r²SCAN predicts that Co at the Σ9 (114)[1-10] symmetric tilt grain boundary in fcc Ir (areal solute density 0.8 atoms/nm²) (remark: this method missed its lab check; a lower structure may exist) has an impurity segregation energy at its preferred segregation site, relative to its preferred site in bulk iridium (negative if bound) of -0.22 eV.